DFT-HSE06 gives the (0 1 0) face of HfMnO4 (space group P2/c) (t_film = 5.1 Å) (remark: not the ground state) a total magnetic moment per atom of 0.50 Bohr magnetons per atom.